Simulation summary

[DFT-LDA] bilayer of MoSiGeN4 (N-Si-N-Mo-N-Ge-N from the bottom) midway between AbBcBbA BcCaCcB and AbBcBbA CaAbAaC stacking, bottom-up stacking notation, uppercase anions (remark: not checked against measurements): energy vs. the AbBcBbA BcCaCcB stacking = 8.59 meV per unit cell, distance from the top atomic plane of the lower layer to the bottom atomic plane of the upper layer = 3.032 Å, ΔV (top vacuum − bottom vacuum) = -1049.6 mV